Calculations on a neutral native tin interstitial (Sn_i) in Sn2GeS3Se3 (P3m1, No. 156) (36-atom supercell, elemental reference states) with optB88-vdW (remark: doubtful) yield a defect formation energy of -0.6 eV.

Calculations on a neutral native magnesium interstitial (Mg_i) in Cd2Mg2S3Se (Cm, No. 8) (32-atom supercell, elemental reference states) with PET-OMat-S (machine-learned potential) yield a defect formation energy of 1.1 eV.

Calculations on a neutral vanadium antisite on the hafnium site in Ga2V3HfN2 (P3m1, No. 156) (32-atom supercell, elemental reference states) with LDA (remark: doubtful: it includes the strain energy of another functional's geometry) yield a defect formation energy of 0.7 eV.

With r²SCAN+D3(BJ), we obtain for a neutral zirconium monovacancy (V_Zr) (site 4 of 4) in Zr4HfSe7Te3 (P3m1, No. 156) (45-atom supercell, elemental reference states) a defect formation energy of 8.2 eV.

With GGA-PBEsol, we obtain for a neutral manganese antisite on the lithium site (Mn_Li) (site 2 of 2) in MnAgLi2Cl6 (P1, No. 1) (30-atom supercell, elemental reference states) a defect formation energy of 1.6 eV.

Calculations on a neutral platinum monovacancy (v_Pt) in PtVHf2N (P4/mmm, No. 123) (30-atom supercell, elemental reference states) with TM (remark: doubtful: it includes the strain energy of another functional's geometry) yield a defect formation energy of 4.3 eV.

With GGA-PBEsol, we obtain for a neutral palladium antisite on the hafnium site (Pd_Hf) in PdHfSi (Pnma, No. 62) (24-atom supercell, elemental reference states) a defect formation energy of 2.0 eV.

With PET-OMat-S (machine-learned potential), we obtain for a neutral carbon interstitial (C_i) in Cu8Pt2Rh (C2/m, No. 12) (33-atom supercell, elemental reference states) a defect formation energy of 1.7 eV.